DFT results

Q: What does PBEsol give for ScMnS$_{3}$ (Pnma)?
A: The formation enthalpy is -1.23 eV per atom.

Task: estimate the MACE-MPA-0 (machine-learned potential) result for Co$_{6}$Rh (C2/m).
Answer: formation enthalpy 0.04 eV per atom